Ga₂Pd₅YLa [P4/mmm, #123], silicon dopant on a gallium site (SiGa), 1 in every 8 substituted by PET-OMAD-S (machine-learned potential) → substitution energy -0.65 eV
Al₆AgCa [P4/mmm, #123], germanium dopant on an aluminum site (GeAl) (4-fold site), 1 in every 24 substituted by DFT (LDA) (remark: doubtful: it includes the strain energy of another functional's geometry) → substitution energy 0.38 eV
Ni₂Co [P-3m1, #164] by WC → formation energy -0.01 eV/atom
ordered W₀.₇₅Mo₀.₂₅S₀.₇₅Se₁.₂₅ [P3m1, #156], phosphorus dopant on a selenium site (PSe) (site 1 of 5), 1 in every 15 substituted by DFT (LDA) (remark: doubtful) → net spin moment of the cell 0.181 μB, largest spin moment on one atom 0.037 μB
Ni₂Si [P-62m, #189] by OFR2 → density of states within about 0.4 eV of the Fermi level 0.443 states/eV per atom
ordered Sn₀.₂₅Si₀.₇₅ [P1, #1], neutral silicon vacancy (VSi) (site 5 of 6), Si-rich limit, 32-atom supercell by DFT (LDA) (remark: doubtful: it includes the strain energy of another functional's geometry) → formation energy 2.28 eV
HgCd₂S₃ [Cmc2₁, #36], (010) face, slab thickness = 10.8 Å by DFT-PBEsol → surface energy 0.32 J/m2
Ni₆CoSb [P4/mmm, #123], neutral nickel vacancy (VNi) (next to 8 Ni and 4 Sb), 32-atom host supercell, chemical potentials taken from the elemental phases by DFT-r2SCAN → formation energy 0.27 eV
TaTi₂B₆ [P6/mmm, #191] by DFT (LDA) → density of states within about 0.4 eV of the Fermi level 0.226 states/eV per atom
SC16 GaAs [Pa-3], (001) surface, 10.4 Å film by DFT-r2SCAN → mean distance to the nearest neighbour 2.398 Å, distance between the film's outermost nuclei 8.961 Å, shortest distance between two atoms 2.371 Å
Sn₃S₅Se [P31m, #157], nanosheet, layer count 1 by HSE06+D3 (remark: doubtful) → ionization potential 7.16 eV
VOF [Pnma, #62] by MACE-MPA-0 (machine-learned potential) → volume 10.3 Å³/atom
Ni₂Nb [Fd-3m, #227], gold dopant on a nickel site (AuNi), 1 in every 16 substituted by DFT-r2SCAN → lattice constant a 6.805 Å, mean distance from the doped site to its 6 nearest neighbours 2.485 Å, change in volume per atom 3.283 %
ordered Mg₀.₅Zn₀.₅S [P3m1, #156], (11-20) face, slab thickness = 9.7 Å by HSE12 → calculated band gap 4.38 eV
SrAg2Zn [R3m], (11-20) surface, 4.5 Å film by DFT-r2SCAN → surface energy 0.73 J/m2
Nb₅Ta₂ [R-3m, #166], (0001) face, slab thickness = 13.3 Å by HSE12s → density of states within about 0.2 eV of the Fermi level 1.083 states/eV per atom
AlNb₄C₃ MAX phase, cadmium dopant on an aluminum site (CdAl), doped with 25% cadmium by DFT-PBEsol → density of states within about 0.4 eV of the Fermi level 0.306 states/eV per atom
NiIrTiSc [F-43m, #216], (110) face, slab thickness = 10.9 Å by DFT-HSE06 (remark: doubtful: it includes the strain energy of another functional's geometry) → surface energy 1.54 J/m2
CdCu₂SiSSe₃ [Cm, #8], (010) face, slab thickness = 11.9 Å by DFT-PBEsol → ionization potential 5.42 eV
Pb₂CsCl₅ [Immm, #71], (100) face, slab thickness = 4.3 Å by HSEsol → ionization potential 6.90 eV
AuNiPd₂ [P4/mmm, #123], (110) face, slab thickness = 7.9 Å by HSE12 (remark: doubtful: the cells may be in different spin or electronic states, so their differences needn't come from the stated change) → density of states within about 0.2 eV of the Fermi level 0.237 states/eV per atom, spin polarisation near the Fermi level -37.17 %
stannite-type ZnCu₂GeS₄, tungsten dopant on a zinc site (WZn), 1 in every 4 substituted by DFT-HSE06 → calculated gap between filled and empty levels 0.000 eV, largest spin moment on one atom 1.151 μB
Au₂Nb [I4/mmm, #139], tungsten dopant on a niobium site (WNb), 1 in every 9 substituted by DFT-HSE06 → density of states within about 0.4 eV of the Fermi level 0.529 states/eV per atom
ZnCuPt₂ [P4/mmm, #123] by OFR2 (remark: doubtful: the average over energy may be far from the value at the Fermi level itself, and can even change the other way) → density of states within about 0.4 eV of the Fermi level 0.570 states/eV per atom